* α-cristobalite SiO2(101) surface with 4.9 single silanol groups per nm², band of the rock of CH3 bonded to C (mixed with the C-C stretch of CH3 bonded to C; the 2nd highest in wavenumber of 3 such; 2 modes per cell) at the reacting site after the step O-HfCl3* + iPrOH → O-HfCl2(OiPr)* + HCl (earlier: HfCl4 binds at O-H and loses Cl as HCl), 1.6 nm² per periodic cell: r2SCAN+rVV10 (remark: such values missed their lab check in r2SCAN+rVV10; the product may have lower forms) harmonic vibrational frequency of the band's lowest mode 924 cm⁻¹, ν̃_harm of the band's highest-wavenumber component 939 cm⁻¹